Simulation summary

Task: estimate the PBEsol on HSE06 geometries result for a Si vacancy (charge -1; spin moment 1 μB; 3.8 Å into the Si from the interface; nearest its centre are Si at 2.1 Å, Si at 2.2 Å and Si at 2.3 Å) in a stack of Si₃N₄ film on the Si(001) substrate (remark: atoms' shifts narrowly missed their lab check; one small model of the interface; atoms move off their sites).
Answer: defect-induced ΔEB(Si 2p) (initial state, one atom 3.6 Å from the defect center, higher of 2 distinct values there) -0.21 eV, defect-induced Si 2p BE shift without final-state effects (mean of 3 atoms 3.8 Å from the defect center) -0.33 eV, defect-induced Si 2p BE shift without final-state effects (mean of 2 atoms 3.9 Å from the defect center) -0.24 eV, initial-state Si 2p XPS shift produced by the defect at a single atomic site 4.0 Å from its center 0.13 eV, defect-induced Si 2p BE shift without final-state effects (mean of 2 atoms 4.1 Å from the defect center, lower signed value of the 2 site types there) -0.29 eV and defect-induced ΔEB(Si 2p) (initial state, one atom 4.1 Å from the defect center, higher of 2 distinct values there) -0.13 eV

Task: estimate the PBEsol on HSE06 geometries result for an N dangling bond (backed by two Si) (charge 0; spin moment 1 μB; 3.4 Å into the amorphous Si3N4 from the interface at the N face (000-1) of Al0.25Ga0.75N; nearest its centre are N at 0.0 Å, Si at 1.7 Å and Si at 1.8 Å) in a stack of Si₃N₄/Al₀.₂₅Ga₀.₇₅N (polar faces) (remark: atoms' shifts narrowly missed their lab check; one small model of the interface).
Answer: defect-induced Si 2p BE shift without final-state effects (mean of 2 atoms 3.3 Å from the defect center) -0.03 eV and initial-state N 1s XPS shift produced by the defect at a single atomic site 3.3 Å from its center -0.02 eV

Q: What does PBEsol on HSE06 geometries give for a Si dangling bond (backed by three Si, a centre of the Pb family) (charge -1; 0.5 Å into the Si0.75Ge0.25 from the interface; nearest its centre are Si at 0.0 Å, Si at 2.3 Å and Si at 2.3 Å) in a stack of SiO₂ on the (110) surface of Si₀.₇₅Ge₀.₂₅ constrained in plane to the silicon lattice (remark: atoms' shifts narrowly missed their lab check; one small model of the interface)?
A: The initial-state Si 2p XPS shift produced by the defect at a single atomic site 0.0 Å from its center is -0.96 eV, the defect-induced Si 2p BE shift without final-state effects (mean of 3 atoms 2.3 Å from the defect center) is -0.48 eV, the initial-state O 1s XPS shift produced by the defect at a single atomic site 3.2 Å from its center is -0.42 eV, the initial-state O 1s XPS shift produced by the defect at a single atomic site 3.3 Å from its center is -0.45 eV, the initial-state ΔBE(O 1s) due to the defect (single atom, lower ΔBE of 2 site types 3.4 Å from defect center) is -0.44 eV and the average initial-state O 1s BE shift due to the defect for the 2 atoms in the higher-valued of 2 groups 3.4 Å from its center is -0.34 eV.

Q: What does PBEsol on HSE06 geometries give for a Si dangling bond (backed by two Ge and one O) with added CH3 (charge 0; 1.1 Å into the amorphous SiO2 from the Si0.75Ge0.25/SiO2 interface at the channel's lower face; nearest its centre are C at 0.1 Å, H at 1.1 Å and H at 1.2 Å) in a stack of Si₀.₇₅Ge₀.₂₅(001) channel strained to Si with HfO₂/SiO₂ as gate dielectric (remark: atoms' shifts narrowly missed their lab check; one small model of the interface; the alloy is an ordered stand-in)?
A: The initial-state Si 2p XPS shift produced by the defect at a single atomic site 1.7 Å from its center is -0.07 eV, the initial-state O 1s XPS shift produced by the defect at a single atomic site 2.7 Å from its center is -0.11 eV, the initial-state O 1s XPS shift produced by the defect at a single atomic site 3.3 Å from its center is 0.03 eV, the initial-state Ge 2p XPS shift produced by the defect at a single atomic site 3.4 Å from its center is -0.06 eV, the initial-state O 1s XPS shift produced by the defect at a single atomic site 3.4 Å from its center is 0.04 eV and the initial-state O 1s XPS shift produced by the defect at a single atomic site 3.5 Å from its center is 0.03 eV.